crystal & space group & case & functional & result \\
\hline
CdMg3O4 & No. 156 & - & GGA-PBEsol & enthalpy of formation -2.24 eV/atom \\
Sc2GeTe & No. 194 & under uniaxial strain of +3.6% in the [11-20] direction & GGA-PBEsol & density of states within about 0.2 eV of the Fermi energy 0.225 states/eV per atom; E_strained − E_unstrained 7.827 meV/atom; uniaxial stress (tension positive) 3.134 GPa \\